BaBi6O4(PO4)4 (P-1) | r²SCAN | 44 component of the elastic stiffness tensor in Voigt notation 46.5 GPa | 55 component of the elastic stiffness tensor in Voigt notation 39.6 GPa | 66 component of the elastic stiffness tensor in Voigt notation 29.2 GPa | 14 component of the elastic stiffness tensor in Voigt notation 5.2 GPa | 15 component of the elastic stiffness tensor in Voigt notation -22.6 GPa | 16 component of the elastic stiffness tensor in Voigt notation -3.1 GPa
CoSbTe (No. 31) | r²SCAN | 44 component of the elastic stiffness tensor in Voigt notation 95.9 GPa | 55 component of the elastic stiffness tensor in Voigt notation 57.6 GPa | 66 component of the elastic stiffness tensor in Voigt notation 79.0 GPa
NdIr2B2 (Fddd) | r²SCAN | 11 component of the elastic stiffness tensor in Voigt notation 238 GPa | 12 component of the elastic stiffness tensor in Voigt notation 160 GPa | 13 component of the elastic stiffness tensor in Voigt notation 205 GPa | 22 component of the elastic stiffness tensor in Voigt notation 343 GPa | 23 component of the elastic stiffness tensor in Voigt notation 135 GPa | 33 component of the elastic stiffness tensor in Voigt notation 262 GPa
RbSmP4O12 (No. 15) | r²SCAN | 46 component of the elastic stiffness tensor in Voigt notation 8.3 GPa
Y6ScS8 (No. 225) | r²SCAN | 11 component of the elastic stiffness tensor in Voigt notation 211 GPa | 12 component of the elastic stiffness tensor in Voigt notation 25.6 GPa | 44 component of the elastic stiffness tensor in Voigt notation 36.9 GPa
AgTaO2F2 (No. 11) | r²SCAN | 11 component of the elastic stiffness tensor in Voigt notation 59.9 GPa | 12 component of the elastic stiffness tensor in Voigt notation 44.7 GPa | 13 component of the elastic stiffness tensor in Voigt notation 62.6 GPa | 22 component of the elastic stiffness tensor in Voigt notation 207 GPa | 23 component of the elastic stiffness tensor in Voigt notation 61.0 GPa | 33 component of the elastic stiffness tensor in Voigt notation 147 GPa
Y2Rh2Sn3 (No. 12) | r²SCAN | 46 component of the elastic stiffness tensor in Voigt notation -6.7 GPa
BaCuP2O7 (No. 2) | r²SCAN | 44 component of the elastic stiffness tensor in Voigt notation 28.7 GPa | 55 component of the elastic stiffness tensor in Voigt notation 28.7 GPa | 66 component of the elastic stiffness tensor in Voigt notation 20.1 GPa | 14 component of the elastic stiffness tensor in Voigt notation 2.9 GPa | 15 component of the elastic stiffness tensor in Voigt notation 0.2 GPa | 16 component of the elastic stiffness tensor in Voigt notation -5.7 GPa